Simulation summary

Formula	Space group	System	Theory	Remark	Result
gaseous BeBr	-	name: beryllium monobromide	binary-encounter-Bethe (BEB) theory on G0W0 levels//ωB97X-D3(BJ)	this method missed its lab check	peak total electron-impact ionization cross section 6.52 Å²
adsorbate-free TiN(100)	-	one impact of a neutral 35 eV Ar atom, launched straight down at a 0 K slab, toward a spot 0.1 Å from the middle of the widest space between top atoms, on a line 1.40 Å from one top N and 1.58 Å from a second, depths counted down from the highest host atom, negative values lying above it	r²SCAN molecular dynamics	one trajectory, not a mean	distance from the projectile to its nearest atom (at 29.8 fs) 1.73 Å; distance from the projectile to its nearest atom (at 52.6 fs) 2.51 Å; distance from the projectile to its nearest atom (at 117.1 fs) 2.43 Å; distance from the projectile to its nearest atom (at 147.1 fs) 2.68 Å; distance from the projectile to its nearest atom (at 170.1 fs) 3.25 Å; distance from the projectile to its nearest atom (at 192.6 fs) 4.28 Å
Cu(111)/Si-terminated 3C-SiC(111) coincidence interface containing Hf	-	substitutional solute on the Cu sublattice at 0.9 Å from the interfacial plane, 0.72 nm² per solute, 13:9 supercell matching, rotation 13.9°, in-plane strain in SiC of -1.4% and -1.4%	r2SCAN	not checked against measurements; an idealized interface, with no sites tried inside the SiC	segregation energy from a substitutional site in bulk Cu (negative if bound) -0.63 eV
ordered Ga0.25Al0.75P	P-43m	K_{Al}, ordered alloy	DD-RSH-CAM	-	zero phonon line (electron capture at charge 0) 1.29 eV; relaxation energy (electron capture at charge 0) 0.18 eV; mean phonon energy (electron capture at charge 0) 29 meV; classical barrier to nonradiative capture (electron capture at charge 0) 1.74 eV; emission peak if radiative (electron capture at charge 0) 1.11 eV; emission width at 300 K (electron capture at charge 0) 0.24 eV
3C-SiC	F-43m	Pt on Si's site, in its lowest form at each charge	HSE06	the spin is unsure; not checked against measurements	transition level above valence band (0/-1) 1.76 eV; pressure coefficient of the transition level's height above the valence band (0/-1) 6 meV/GPa; pressure coefficient of the transition level's depth below the conduction band (0/-1) -8 meV/GPa
Sn(CH2)(CH3)3 + NH3 abstraction channel of the gas-phase Sn(CH3)4 + NH2 reaction	-	-	ωB97X-D3(BJ)	-	reaction entropy at 298 K and 1 bar 32.1 J/(mol K); zero-point contribution to the reaction enthalpy 3.6 kJ/mol
Al2O3-covered Si(001)	-	Al atom (bonded to 4 O at 1.74 to 1.84 Å; 2.8 Å from the defect's centre; 2.8 Å into the amorphous Al2O3 from the interface) at an O vacancy (charge +2; 4.3 Å into the amorphous Al2O3 from the interface) in a stack	r²SCAN ΔSCF on HSE06 geometries	atoms' shifts narrowly missed their lab check; one small model of the interface; includes a wider rearrangement of the stack; an unsure alignment; the frozen core made Al's shifts 12% off in test molecules	core-level Al 2p binding-energy shift (relative to the same atom without the defect) 1.13 eV
gaseous SeHBr	-	name: bromohydridoselenium	G0W0@ωB97X-D3(BJ)//ωB97X-D3(BJ)	not checked against measurements	binding energy of occupied level 6 (counted from the highest, with levels of like energy grouped) 22.0 eV; binding energy of occupied level 7 (counted from the highest, with levels of like energy grouped) 25.3 eV
Ag monomer at an A step (square microfacet) on Zn(0001)	-	-	transition-state theory on r²SCAN+rVV10	this method missed its lab check on barriers	rate per path of hopping along the step's foot (25 °C) 7.2e+07 s⁻¹; rate per path of hopping along the step's foot (100 °C) 5.7e+08 s⁻¹; rate per path of hopping along the step's foot (250 °C) 6.1e+09 s⁻¹; rate per path of hopping along the step's foot (400 °C) 2.2e+10 s⁻¹
monoclinic HfO2	P21/c	Si on Hf's site next to Zr on Hf's site, charge -1, spin 1/2, about C1 symmetry, nucleus: Hf with 7 O at 2.03 to 2.24 Å, 3.46 Å from the atom with the most spin	HSE06	the isotropic part lacks core polarization	isotropic ¹⁷⁷Hf hyperfine coupling a 15.3 MHz; axial ¹⁷⁷Hf hyperfine coupling b (A∥ = a + 2b) 0.95 MHz
tantalum (Ta)	Im-3m	fluorine interstitial at a screw dislocation with Burgers vector b = 1/2⟨111⟩, b = 1/2⟨111⟩, line direction ⟨111⟩, defect spacing of 8.5 Å along the line	RPBE on PBEsol geometries	the same calculation in r2SCAN missed its lab check	binding energy to the dislocation (positive if they attract) 0.18 eV
gas-phase dissociative ionization e⁻ + YH(tBu)2 → YH(tBu)⁺ + tBu + 2 e⁻	-	-	ωB97M-V//ωB97X-D3(BJ)	not checked against measurements	thermochemical threshold energy at 0 K 7.89 eV
the gas-phase oxidative addition Pt(CH3)2(CO)2 + SiH2Cl2 → Pt(SiH2Cl)(CH3)2Cl(CO)2	-	-	ωB97M-V//ωB97X-D3(BJ)	this method missed its lab check on activation energies; part of the path wasn't followed, so the barrier may be higher	activation enthalpy at 298 K (from separated reactants, singlet path) 159.6 kJ/mol
Ti2CN	I41/amd	Sb on C's site, an ordered alloy	PBEsol on r²SCAN geometries	not checked against measurements	solution energy (against bulk Sb and diamond) 8.08 eV
added Pd atom in a-SiN:H (H content 20 at.%)	-	ensemble mean over amorphous models, lowest-energy site in each	PBEsol on r²SCAN geometries	not checked against measurements; the glass is a bond-switching model; the guest binds to a flaw of the glass in some cells	transition level above valence band (+2/0) 0.74 eV; transition level above valence band (0/-1) 2.82 eV
Si DB backed by three O atoms near the Si(110)/SiO2 interface	-	4.3 Å into the amorphous SiO2 from interface 2, total charge 0, reaction: Si• + NH3 → Si-NH2 + H	r2SCAN	one path at one site in one model; the bonds that change differ from those named; not checked against measurements	reverse barrier 0.25 eV
α-cristobalite SiO2(101) with 4.9 single silanols per nm²	-	loss peak (mostly the O-H stretch of weakly hydrogen-bonded OH bonded to Si) in the infrared difference spectrum (after less before, reacting groups only, field normal to the surface, 20 cm-1 line width) of the step O-Ru(C5H5)* + HCOOH → O-Ru(O2CH)* + CpH (earlier: RuCp2 binds at O-H and loses Cp as CpH), 1.6 nm² cell	r²SCAN+rVV10	such values missed their lab check in r2SCAN+rVV10; the product may have lower forms	harmonic wavenumber 3681 cm-1
AlH(CH3)2* → Al(CH3)2* + H* on F-precovered, Al-terminated Al3Ti(110) (15.0 F/nm²)	-	1.4 nm² of surface per periodic cell	optB88-vdW//rev-vdW-DF2	the same calculation in rev-vdW-DF2 missed its lab check on clean surfaces' barriers; the surface itself rearranges; an adsorbed state may be short-lived; the layer has a lower arrangement that the search missed; the saddle has no imaginary mode on a rigid slab; may include a further rebuilding of the surface	activation barrier from the adsorbed reactant 0.19 eV
gaseous As(iPr)3⁺	-	doublet, cation of: triisopropylarsine	ωB97X-D3(BJ)	-	As-C distance (center to ligand) 1.947 Å; smallest C-As-C angle 111 degrees; largest C-As-C angle 113 degrees
alpha-Al2O3	R-3c	C on Al's site next to C on O's site, charge 0, spin 1/2, about C1 symmetry, nucleus: O with 4 Al at 1.83 to 2.00 Å, 2.6 Å from the atom with the most spin	PBEsol on HSE06 geometries	-	isotropic ¹⁷O hyperfine coupling a -25.7 MHz; axial ¹⁷O hyperfine coupling b (A∥ = a + 2b) -9.77 MHz; quadrupole coupling eQVzz/h of ¹⁷O 2.22 MHz; net spin on the atom (in its Voronoi cell) 0.062 electrons
amorphous In-Ga-Zn oxide (In:Ga:Zn = 10:1:1)	-	In atom (bonded to 6 O; to 5 O without the defect; 3.84 Å from the defect) at an O vacancy holding one H (charge +1; as H on metal; the missing O was bonded to 2 In and 1 Ga; nearest metals Ga at 2.0 Å, In at 2.3 Å, In at 2.7 Å, Zn at 3.7 Å and Ga at 3.8 Å)	HSE06 on r²SCAN geometries	such values missed their lab check, which had only other elements; a learned potential made the glass	quadrupole coupling C_Q of ¹¹⁵In 270 MHz
SiH2I2 on hydroxylated wurtzite-phase ZnO(0001) carrying 5.6 μ-OH groups per nm²	-	undissociated, 0.92 molecules/nm²	RPBE-D3//r²SCAN+rVV10	not checked against measurements; the slab has an unscreened polarization field; at best metastable, as a reacted form is lower in r2SCAN+rVV10; a bond of the surface opens	adsorption energy (negative if bound) -1.65 eV
cubic yttrium oxide	Ia-3	N_{O}-V_{Y}, charge 0, spin 1, on the Y site with 6 O at a mean 2.28 Å, about C1 symmetry, nucleus: O with 4 Y at 2.29 to 2.31 Å, 3.06 Å from the atom with the most spin	HSE06	-	net p spin on the atom (in its PAW sphere) 0.011 electrons
θ-TaN(0001), with a full layer of NH in the places of the next N	-	band of the N-H stretch of NH bonded to three Ta (12 modes per cell), cell covering 0.9 square nanometres	PBEsol	not checked against measurements; this method's intensities are noisy here, and weak ones by twofold or more; an idealized termination	infrared intensity (per cell, field normal to the surface) 0.7 km/mol
WF6/AlN(10-10)-(OH,H) with one OH on every top Al and one H on every top N	-	coverage 1.08 per nm², reacted: WOF6 (with O from the surface, on Al)	HSE06-D3//r²SCAN+rVV10	not checked against measurements; the surface is metastable, as it has a lower form; other products may be lower	reactive adsorption energy from the gas (negative if exothermic) -1.47 eV
a single Pt adatom on Mo(100)	-	-	PBEsol	-	distance to the nearest Mo atom (at the easiest hop's saddle) 2.47 Å; height above the clean surface's outermost atom (at the easiest hop's saddle) 1.94 Å; Bader charge (at the easiest hop's saddle) -0.75 e; magnitude of its Hirshfeld spin moment (at the easiest hop's saddle) 0.00 μB
the aqueous cleavage of the Ge-Ge bond of GeH2(GeH3)-GeH3 (a cluster model of germanium) by OH⁻	-	4 further explicit waters, etchant at 1 mol/L, direct path with no adduct	ωB97M-V/SMD//B3LYP-D4	this method missed its lab check; the change with temperature is unreliable; ωB97M-V's barriers for Ge and SiGe are far above those from measured etch rates	Gibbs energy barrier at 80 °C (largest rise from the reactants or any minimum reached first) 118.7 kJ/mol; log10 of the Eyring rate per bond in s⁻¹ (80 °C, 1 mol/L of etchant) -4.7
(111) facet of BaF2	-	reaction Ba* + 2 F* + 2 CH3OH(g) → Ba vacancy + Ba(OCH3)2(g) + 2 HF(g) at a top Ba atom (originally bonded to 7 F), simulation cell with a 1.48 nm² cross-section parallel to the surface	HSE06-D3(BJ)//r²SCAN+rVV10	r2SCAN+rVV10 missed its lab check on which materials etch	overall reaction energy per atom removed 7.31 eV
β-Si3N4(0001) with 6.0 NH2 and 6.0 NH per nm²	-	band of the bend of NH bonded to two Si (the higher in wavenumber of 2 such; 3 modes per cell) at the reacting site before the step N-H* + HfBr4 → N-HfBr3* + HBr, 1.5 nm² cell	rev-vdW-DF2	not checked against measurements	infrared intensity (per cell, field normal to the surface) 34 km/mol
SiO2/4H-SiC(11-20)	-	Si atom (bonded to 3 O at 1.61 to 1.72 Å and 1 C at 1.79 Å; 3.0 Å from the defect's centre; 0.4 Å into the amorphous SiO2 from the interface) at Si on C's site (charge +2; 2.6 Å into the 4H-SiC from the interface) in a stack	r²SCAN ΔSCF on HSE06 geometries	atoms' shifts narrowly missed their lab check; one small model of the interface; includes a wider rearrangement of the stack; atoms move off their sites; the frozen core made Si's shifts 12% too large in test molecules; not converged with the cell's size	core-level Si 2p binding-energy shift (relative to the same atom without the defect) 3.40 eV
Ir adatom on Zr(0001)	-	-	RPBE	the same calculation in r2SCAN+rVV10 missed its lab check on metal adatoms; the adatom is metastable, as it's lower once it enters or rearranges the surface; the program warned about an electronic state; the slab's magnetism may be an artefact	adsorption energy from the free atom (negative if bound) -7.667 eV
beta-gallium oxide	-	Li_{Ga}-N_{O}, q = +2, 3-coordinate O and 4-coordinate Ga sites, point group C1	PBEsol at r²SCAN's lattice	-	mean distance from N to 2 O neighbours (for the defect's N, 80-site cell, one k-point) 1.343 Å; bond length Li-O (the shortest at the defect, 80-site cell, one k-point) 1.752 Å